With r²SCAN + T-matrix and Boltzmann transport, we obtain for P on Ga's site in wurtzite GaN [P63mc] (charge +2, no free-carrier scattering, 1e20 defects/cm³) (remark: this method missed its lab check on dopants that give free carriers) an average phonon-defect relaxation rate 1/τ at 1 THz, mass mismatch only of 0.014 ns⁻¹, an average phonon-defect relaxation rate 1/τ at 1.5 THz, mass mismatch only of 0.068 ns⁻¹, an average phonon-defect relaxation rate 1/τ at 2 THz, mass mismatch only of 0.21 ns⁻¹, an average phonon-defect relaxation rate 1/τ at 3 THz, mass mismatch only of 1.1 ns⁻¹, an average phonon-defect relaxation rate 1/τ at 4 THz, mass mismatch only of 4.0 ns⁻¹ and an average phonon-defect relaxation rate 1/τ at 6 THz, mass mismatch only of 32 ns⁻¹.